Computed values

At the r2SCAN level, MgGeTeO6 in P312 (temperature: 300) shows a lattice thermal conductivity in its best direction at 300 K by the Boltzmann equation in r2SCAN of 16.24 W/(m K), a mean lattice thermal conductivity with one isotope of each element at 300 K by the Boltzmann equation in r2SCAN of 13.55 W/(m K), a share of the heat-carrying phonons' scattering that is by four-phonon collisions at 300 K by the Boltzmann equation in r2SCAN of 3.5 %, a free path beyond which half of the heat is carried at 300 K by the Boltzmann equation in r2SCAN of 43.4 nm, a lattice thermal conductivity along a at 300 K by the Boltzmann equation in r2SCAN of 16.24 W/(m K) and a lattice thermal conductivity along b at 300 K by the Boltzmann equation in r2SCAN of 16.24 W/(m K).
According to r2SCAN+rVV10, HgCdS2 in P-4m2 (temperature: 300) has a lattice thermal conductivity in its best direction at 300 K by the Boltzmann equation in r2SCAN of 1.13 W/(m K), a mean lattice thermal conductivity with one isotope of each element at 300 K by the Boltzmann equation in r2SCAN of 0.97 W/(m K), a share of the heat-carrying phonons' scattering that is by four-phonon collisions in r2SCAN with dispersion forces at 300 K of 45 %, a free path beyond which half of the heat is carried at 300 K by the Boltzmann equation in r2SCAN of 5.5 nm, a lattice thermal conductivity along a at 300 K by the Boltzmann equation in r2SCAN of 1.13 W/(m K) and a lattice thermal conductivity along b at 300 K by the Boltzmann equation in r2SCAN of 1.13 W/(m K).
According to r2SCAN, Ta2O5 in C2/m (temperature: 300) has a lattice thermal conductivity in its best direction at 300 K by the Boltzmann equation in r2SCAN of 17.56 W/(m K), a mean lattice thermal conductivity with one isotope of each element at 300 K by the Boltzmann equation in r2SCAN of 11.06 W/(m K), a share of the heat-carrying phonons' scattering that is by four-phonon collisions at 300 K by the Boltzmann equation in r2SCAN of 11.3 %, a free path beyond which half of the heat is carried at 300 K by the Boltzmann equation in r2SCAN of 16.3 nm, a lattice thermal conductivity along a at 300 K by the Boltzmann equation in r2SCAN of 6.47 W/(m K) and a lattice thermal conductivity along b at 300 K by the Boltzmann equation in r2SCAN of 9.14 W/(m K). When Ta2O5 (phase not stated) is measured, the thermal conductivity is 0.12 W/(m K) (cross-plane, 0.5-2.0 um sputtered film on silicon).
At the r2SCAN+rVV10 level, Ge10Se3 in Im-3 (temperature: 300) shows a lattice thermal conductivity in its best direction at 300 K by the Boltzmann equation in r2SCAN of 5.05 W/(m K), a mean lattice thermal conductivity with one isotope of each element at 300 K by the Boltzmann equation in r2SCAN of 5.83 W/(m K), a share of the heat-carrying phonons' scattering that is by four-phonon collisions at 300 K by the Boltzmann equation in r2SCAN of 8.2 %, a free path beyond which half of the heat is carried at 300 K by the Boltzmann equation in r2SCAN of 183.4 nm, a lattice thermal conductivity along a at 300 K by the Boltzmann equation in r2SCAN of 5.05 W/(m K) and a lattice thermal conductivity along b at 300 K by the Boltzmann equation in r2SCAN of 5.05 W/(m K).
At the r2SCAN+rVV10 level, Hg2W3MoSe8 in P-3m1 (temperature: 300) shows a lattice thermal conductivity in its best direction at 300 K by the Boltzmann equation in r2SCAN of 11.25 W/(m K), a mean lattice thermal conductivity with one isotope of each element at 300 K by the Boltzmann equation in r2SCAN of 8.13 W/(m K), a share of the heat-carrying phonons' scattering that is by four-phonon collisions at 300 K by the Boltzmann equation in r2SCAN of 9.0 %, a free path beyond which half of the heat is carried at 300 K by the Boltzmann equation in r2SCAN of 50.2 nm, a lattice thermal conductivity along a at 300 K by the Boltzmann equation in r2SCAN of 11.25 W/(m K) and a lattice thermal conductivity along b at 300 K by the Boltzmann equation in r2SCAN of 11.25 W/(m K).
According to r2SCAN+rVV10, MoSiP2S in P3m1 (temperature: 300) has a lattice thermal conductivity in its best direction at 300 K by the Boltzmann equation in r2SCAN of 74.70 W/(m K), a mean lattice thermal conductivity with one isotope of each element at 300 K by the Boltzmann equation in r2SCAN of 56.12 W/(m K), a share of the heat-carrying phonons' scattering that is by four-phonon collisions at 300 K by the Boltzmann equation in r2SCAN of 3.0 %, a free path beyond which half of the heat is carried at 300 K by the Boltzmann equation in r2SCAN of 130.6 nm, a lattice thermal conductivity along a at 300 K by the Boltzmann equation in r2SCAN of 74.70 W/(m K) and a lattice thermal conductivity along b at 300 K by the Boltzmann equation in r2SCAN of 74.70 W/(m K).
At the r2SCAN level, Ga2Se5 in I4/m (temperature: 300) shows a lattice thermal conductivity in its best direction at 300 K by the Boltzmann equation in r2SCAN of 4.23 W/(m K), a mean lattice thermal conductivity with one isotope of each element at 300 K by the Boltzmann equation in r2SCAN of 2.99 W/(m K), a share of the heat-carrying phonons' scattering that is by four-phonon collisions at 300 K by the Boltzmann equation in r2SCAN of 11.9 %, a free path beyond which half of the heat is carried at 300 K by the Boltzmann equation in r2SCAN of 53.6 nm, a lattice thermal conductivity along a at 300 K by the Boltzmann equation in r2SCAN of 2.32 W/(m K) and a lattice thermal conductivity along b at 300 K by the Boltzmann equation in r2SCAN of 2.32 W/(m K).
At the r2SCAN+rVV10 level, In2TeS4 in I4/m shows a lattice thermal conductivity in its best direction at 300 K by the Boltzmann equation in r2SCAN of 4.57 W/(m K).
According to r2SCAN, HfSnO4 in Cmmm (temperature: 300, grain: 20) has a lattice thermal conductivity in its best direction at 300 K by the Boltzmann equation in r2SCAN of 44.83 W/(m K), a mean lattice thermal conductivity with one isotope of each element at 300 K by the Boltzmann equation in r2SCAN of 32.16 W/(m K), a share of the heat-carrying phonons' scattering that is by four-phonon collisions at 300 K by the Boltzmann equation in r2SCAN of 3.5 %, a free path beyond which half of the heat is carried at 300 K by the Boltzmann equation in r2SCAN of 72.4 nm, a lattice thermal conductivity along a at 300 K by the Boltzmann equation in r2SCAN of 24.11 W/(m K) and a lattice thermal conductivity along b at 300 K by the Boltzmann equation in r2SCAN of 25.79 W/(m K).
According to r2SCAN, Ag2GaBO4 in I-4 has a lattice thermal conductivity in its best direction at 300 K by the Boltzmann equation in r2SCAN of 1.60 W/(m K).
At the r2SCAN level, CaMg4SnBi2 in P63/mmc shows a lattice thermal conductivity in its best direction at 300 K by the Boltzmann equation in r2SCAN of 3.35 W/(m K).
According to r2SCAN, calcite-type AlBO3 in R-3c (temperature: 300) has a lattice thermal conductivity in its best direction at 300 K by the Boltzmann equation in r2SCAN of 45.21 W/(m K), a mean lattice thermal conductivity with one isotope of each element at 300 K by the Boltzmann equation in r2SCAN of 44.96 W/(m K), a share of the heat-carrying phonons' scattering that is by four-phonon collisions at 300 K by the Boltzmann equation in r2SCAN of 3.0 %, a free path beyond which half of the heat is carried at 300 K by the Boltzmann equation in r2SCAN of 36.7 nm, a lattice thermal conductivity along a at 300 K by the Boltzmann equation in r2SCAN of 45.21 W/(m K) and a lattice thermal conductivity along b at 300 K by the Boltzmann equation in r2SCAN of 45.21 W/(m K).